Formula  Space group  System  Theory  Remark  Computed band gap [eV]
Sn₃SiGe₄  P3m1, no. 156  +3% [0001] uniaxial strain  revPBE  -  0.00
Nb₂W₂S₇Se  P3m1, no. 156  -  rev-vdW-DF2  -  0.00
AuGaSTe  R3m, no. 160  at a pressure of 1.5 GPa  r2SCAN+rVV10  -  0.00
Ti₂Cl₃I₃  Pm, no. 6  +2.25% [010] uniaxial strain  RPBE  doubtful: the gap is so narrow that the bands may be crossed or inverted  0.12
GaGe₂SbS₅  -  2D sheet  PBEsol  -  0.67
SnSi₇C₈  P3m1, no. 156  -0.8% (0001) biaxial strain  HSE06@PBE  -  1.64
HfSi₂O₆  C222, no. 21  [100], [010] shear strain component = +1.8%  PBE  -  5.11
Al₂CS  R3m, no. 160  +1% [11̄00] uniaxial strain  r2SCAN  -  1.21